| compound | system | method | remark | nuclear quadrupole coupling constant C_Q of ¹⁷O [MHz] |
|---|---|---|---|---|
| amorphous oxide with a metal composition of In:Ga:Zn = 1:2:1 | O atom (bonded to 3 Ga; 3.34 Å from the defect) at an O vacancy (charge 0; the missing O was bonded to 1 In, 2 Ga and 1 Zn; nearest metals Ga at 1.6 Å, In at 1.7 Å, Ga at 2.5 Å, Zn at 2.6 Å and In at 3.8 Å) | HSE06 on r2SCAN geometries | such values missed their lab check; a learned potential made the glass | 5.64 |